Computed values

| compound | space group | method | net spin moment [μB per atom] |
|---|---|---|---|
| KIrO$_{2}$ | P6$_{3}$/mmc, no. 194 | DFT (r2SCAN) | 0.00 |